DFT results

Q: What does DFT-r2SCAN give for a sheet of SnZrSSe3?
A: The calculated smallest valence-to-conduction band gap at the same k-point is 0.835 eV.

Task: estimate the HSE06@PBE result for a sheet of Sn₂NBr (+1.6% in-plane uniaxial strain perpendicular to the shortest lattice vector).
Answer: calculated smallest valence-to-conduction band gap at the same k-point 1.219 eV

Task: estimate the HSE06@PBE result for GaBiAl2O6 (space group Pm).
Answer: calculated smallest valence-to-conduction band gap at the same k-point 3.929 eV

Task: estimate the HSE06@PBE result for trigonal HfO₂ (space group P-3m1, trigonal).
Answer: calculated smallest valence-to-conduction band gap at the same k-point 6.702 eV
Experimentally, HfO2 (phase not stated) has a smallest direct gap of 5.9 eV.

Q: What does HSE06@PBE give for trigonal Al₃P₂As (space group P3m1, trigonal) (+1% uniaxial deformation along [0001])?
A: The calculated smallest valence-to-conduction band gap at the same k-point is 2.603 eV.

Task: estimate the DFT-HSE06 result for rhombohedral MgGeSi₂O₆ (space group R3, rhombohedral).
Answer: calculated smallest valence-to-conduction band gap at the same k-point 4.587 eV

Q: What does AM05 give for orthorhombic HfZr₃O₈ (space group Pmm2, orthorhombic) (under biaxial strain of +0.5% in the (010) plane)?
A: The calculated smallest valence-to-conduction band gap at the same k-point is 4.072 eV.

Task: estimate the GW (G0W0@PBEsol) result for 4H-SiC (space group P6₃mc, hexagonal).
Answer: calculated smallest valence-to-conduction band gap at the same k-point 4.284 eV
In the lab, SiC (3C, F-43m) shows a smallest direct gap of 6.0 eV (298 K).